Computed values

| Formula | Symmetry | Case | Theory | Remark | Result |
|---|---|---|---|---|---|
| W2Co3Ni3 | R32 | (10-10) surface, 7.7 Å film | WC | - | density of states within about 0.2 eV of the Fermi energy 1.046 states/eV per atom; spin polarization P close to the Fermi level -12.78 %; largest local spin magnetic moment μ_spin 1.287 μ_B |
| Pt5Pd3 | P4/mmm, #123 | (110) surface plane, 9.8 Å slab | DFT (PBEsol) | - | E_vac − EF 5.53 eV |
| Mg4Zn3NiO8 | P3m1 | - | SevenNet-0 (machine-learned potential) | - | bulk modulus K 116 GPa |
| YScCu2O4 | P-3m1, #164 | (11-20) surface plane, 8.4 Å slab | optPBE-vdW | - | EA 2.31 eV |
| MgIn2Se4 | I-42m | (101) surface, 15.5 Å film | HSE12 | - | calculated direct band gap 2.208 eV |
| Y2Re3NiSi4 | P-4m2, #115 | - | r2SCAN meta-GGA | - | atomic volume 16.5 Å^3/atom |
| TiMnRuSn | F-43m, #216 | - | DFT (PBEsol) | - | enthalpy of formation -0.35 eV/atom |
| Nb2Mn3Al | P6_3/mmc, #194 | (10-10) surface plane, 12.5 Å slab | DFT (PBEsol) | - | average nearest-neighbor distance 2.450 angstrom; film thickness (nucleus to nucleus) 11.46 angstrom; minimum distance between any two atoms 1.983 angstrom |
| ZrRh5Si | P4/mmm | - | SCAN+rVV10 | - | density of states within about 0.4 eV of the Fermi energy 0.780 states/eV per atom |
| InGa4AlSb6 | P2, #3 | neutral antisite In on the Ga sublattice (In_Ga) (site 2 of 2), supercell size: 24 atoms, reference: pure elements | GAM | doubtful: it includes the strain energy of another functional's geometry | formation energy E_f 0.63 eV |
| Ti5Ge2Si | Fmmm, #69 | - | SCAN+rVV10 | - | density of states within about 0.4 eV of the Fermi energy 1.012 states/eV per atom |
| Sr2Cd11C13N26 | P-1, #2 | near pair | HISS | doubtful: it includes the strain energy of another functional's geometry | binding energy Eb of the defect pair (negative for attraction) 0.018 eV |
| NbWMoS6 | P3m1, #156 | vanadium substitutional on Nb, on 1 of 4 sublattice sites | r2SCAN+D3(BJ) | - | substitution energy 0.26 eV |
| PtPd8Sn2 | Immm | (001) surface, 11.8 Å film | r2SCAN meta-GGA | - | density of states within about 0.2 eV of the Fermi energy 0.529 states/eV per atom |
| Y2TeS | R3m | (11-20) surface, 7.9 Å film | r2SCAN meta-GGA | - | average nearest-neighbor distance 2.759 angstrom; film thickness (nucleus to nucleus) 6.628 angstrom; minimum distance between any two atoms 2.624 angstrom |
| MgLaPdSi2 | I-4m2, #119 | As substitutional on Si (As_Si), on 1 of 10 sublattice sites | r2SCAN meta-GGA | - | substitution energy -0.72 eV |